formula	symmetry	system	functional	result
Cs₂ZnSnTeSe₃	Cm, no. 8	-	r²SCAN	formation energy -0.9 eV/atom
Sc₄RhGa₃	P4/mmm, no. 123	(110)-oriented surface, 4.7 Å film	HSEsol	work function 3.8 eV
ZrMnFeP₂	I4̄m2, no. 119	-	HSE06	density of states within about 0.4 eV of the Fermi level 0.329 states/eV per atom
FeAl₂B₂	P4/mbm, no. 127	-	PBEsol	lattice constant a 5.490 Å; lattice constant c 3.135 Å